First-principles data

Hf3ZrNi4Ga2BiSb (C2) was studied in PET-OMat-S (machine-learned potential), where its bulk modulus K equals 122 GPa.
Within PET-MAD-S 1.6 (machine-learned potential), B5P2AsBi2 (P1) is found to have a bulk modulus K of 121 GPa.
NbB3 (No. 15) was studied in PBEsol, where its bulk modulus K equals 289 GPa.
NbI3Br (No. 12) was studied in rVV10, where its bulk modulus K equals 20 GPa.